Calculated properties

Task: estimate the DFT (r2SCAN) result for BeHg₃TeS₃ (R3m).
Answer: formation energy from the elements -0.37 eV per atom

Task: estimate the DFT (r2SCAN) result for the neutral Vac_Ni defect (next to 7 Ni, 2 Pd and 3 Pt) in PtPdNi₃ (C2/m) (simulation box of 30 atoms).
Answer: N(E) within ~0.4 eV of E_F 1.025 states/eV per atom, spin polarisation of the electronic states near the Fermi level -64.42 %, net spin magnetization integrated over the cell 17.99 Bohr magnetons and max. atomic spin moment m_s 0.963 Bohr magnetons

Task: estimate the hybrid DFT (HSE06) result for In₃AlAs₂Sb₂ (C2).
Answer: calculated max. energy gap near E_F 0.604 eV and calculated energy of the lowest unoccupied state relative to the highest occupied state 0.604 eV

Q: What does DFT (r2SCAN) give for the In_Ge defect (site 3 of 3) in K₂Cu₃Ge₅O₁₄ (P1̄) (1-in-5 replacement)?
A: The calculated max. energy gap near E_F is 0.424 eV and the calculated energy of the lowest unoccupied state relative to the highest occupied state is 0.050 eV.

Q: What does DFT (PBEsol) give for Mn₃Fe₃Co (R3m) (remark: not the ground state)?
A: The calculated E_g is 0.00 eV.

Task: estimate the hybrid DFT (HSE06) result for MoCo₃Ni₄ (I4/mmm).
Answer: N(E) within ~0.2 eV of E_F 0.314 states/eV per atom, spin polarisation of the electronic states near the Fermi level -38.46 % and max. atomic spin moment m_s 2.202 Bohr magnetons

Q: What does DFT (r2SCAN) give for the neutral Hᵢ defect in Mn₃Al₄ (I4/mmm) (simulation box of 35 atoms)?
A: The N(E) within ~0.4 eV of E_F is 0.770 states/eV per atom, the spin polarisation of the electronic states near the Fermi level is -3.35 %, the net spin magnetization integrated over the cell is 24.44 Bohr magnetons and the max. atomic spin moment m_s is 2.490 Bohr magnetons.

Q: What does DFT (r2SCAN) give for the Zn_Al defect in Ca₃AuAl₃Ge₂ (P31m) (1-in-9 replacement)?
A: The substitution energy is 0.07 eV.

Q: What does HISS+SOC give for a (100) slab of Cu₂InGaSe₂Te₂ (C2) (d_slab = 14.7 Å)?
A: The calculated E_g is 1.88 eV.

Q: What does hybrid DFT (HSE06) give for Pb substituting for Sn (site 3 of 4) in NiAuSn6 (C2/m) (1 in 24) (remark: doubtful: it includes the strain energy of another functional's geometry)?
A: The substitution energy is 0.18 eV.

Q: What does DFT-LDA give for ZrV5Ir2 (P-4m2) (remark: doubtful: it includes the strain energy of another functional's geometry)?
A: The formation energy from the elements is -0.39 eV per atom.

Q: What does DFT (PBEsol) give for a (101) slab of CaLa₄N₄ (I4/m) (d_slab = 8.9 Å)?
A: The calculated E_g is 0.00 eV.

Task: estimate the PET-OMAD-S (machine-learned potential) result for YTaAl (P4/nmm).
Answer: shear modulus (VRH average) 29.85 GPa, VRH-averaged elastic modulus E 79.78 GPa, C11 105.4 GPa, C12 92.55 GPa, C13 48.91 GPa and C33 140.3 GPa

Q: What does DFT (r2SCAN) give for a (001) slab of Ba₂Cu₄Zn₅ (C2/m) (d_slab = 6.2 Å)?
A: The electron work function is 2.92 eV.

Task: estimate the HISS result for a (010) thin film of ordered AlP₀.₆As₀.₄ (roughly 8 Å in thickness, a {110} face of the cubic parent, outermost arsenic substituted with antimony).
Answer: calculated E_g 1.98 eV

Task: estimate the hybrid DFT (HSE06) result for the Co_Mn defect in Rb₂NaMnF₆ (I4/mmm) (1-in-4 replacement) (remark: doubtful).
Answer: calculated max. energy gap near E_F 1.716 eV

Q: What does DFT (r2SCAN) give for the neutral Hᵢ defect in Au₆AgSn (P6̄m2) (relative to the pure elements, supercell of 24 atoms)?
A: The energy of formation is 0.91 eV.

Task: estimate the DFT (PBEsol) result for a (110) slab of AgInSn₂ (P4/mmm) (d_slab = 9.3 Å).
Answer: surface energy per unit area 0.47 J/m²

Q: What does DFT (r2SCAN) give for a sheet of RhSbSe4 (C2/m) (3 layers)?
A: The EA is 4.88 eV.

Task: estimate the r²SCAN-L result for the Ti_Zr defect in ZrNbSi₂As₂ (P4mm) (1-in-4 replacement) (remark: doubtful: it includes the strain energy of another functional's geometry).
Answer: substitution energy 0.56 eV

Q: What does DFT (PBEsol) give for a neutral Zn-on-Ge antisite in BaAuZn2Ge (I4mm) (25-atom cell, from the pure elements)?
A: The energy of formation is 0.74 eV.

Q: What does DFT-LDA give for a 2D slab of Sn₃S₄Se₂ (R3) (number of layers: 2)?
A: The average electron effective mass is 0.34 m0.

Task: estimate the hybrid DFT (HSE06) result for the neutral Va_Ta defect (site 1 of 3) in VTaC₂ (P3) (relative to the pure elements, supercell of 36 atoms) (remark: doubtful: it includes the strain energy of another functional's geometry).
Answer: energy of formation 8.05 eV

Q: What does PET-OMat-S (machine-learned potential) give for the neutral Vac_Te defect (site 3 of 4) in ordered Mg₀.₁₂₅Cd₀.₈₇₅Te (Fmm2) (relative to the pure elements, supercell of 32 atoms)?
A: The energy of formation is 2.49 eV.

Q: What does DFT (r2SCAN) give for the O_S defect (next to 1 In, 1 Mg and 2 Sc) in MgScInS₄ (Imma) (1-in-16 replacement)?
A: The substitution energy is -1.30 eV.

Task: estimate the DFT (r2SCAN) result for a (100) slab of AlGa₂N₃ (Cmc2₁) (d_slab = 14.2 Å).
Answer: surface energy per unit area 2.00 J/m²

Task: estimate the PBEsol+SOC result for a (101̄0) slab of Ta₂VFe₃ (P6₃/mmc) (d_slab = 4.2 Å) (remark: doubtful).
Answer: electron work function 4.39 eV

Q: What does EAM (force field) give for Mg₄Au₃Cu (R3̄m)?
A: The frequency of the lowest Γ-point optical mode (negative values denote imaginary frequencies) is 53.41 cm-1.

Task: estimate the WC result for a (110) slab of Nb₂WMo₆ (C2/m) (d_slab = 8.4 Å).
Answer: N(E) within ~0.2 eV of E_F 0.910 states/eV per atom

Q: What does SCAN+rVV10 give for Cl substituting for Se (next to 1 Hg and 3 Mg) in MgHgSe2 (Pmn21) (1 in 16)?
A: The calculated max. energy gap near E_F is 0.578 eV and the calculated energy of the lowest unoccupied state relative to the highest occupied state is 0.000 eV.

Q: What does DFT (PBEsol) give for a (101̄0) slab of Ti₃Cu₄Si₂ (P6̄2m) (d_slab = 20.9 Å)?
A: The surface energy per unit area is 2.47 J/m².

Q: What does PET-OMat-S (machine-learned potential) give for CsRb₃Cu₂As₂ (Pm)?
A: The bulk modulus B_0 is 17 GPa.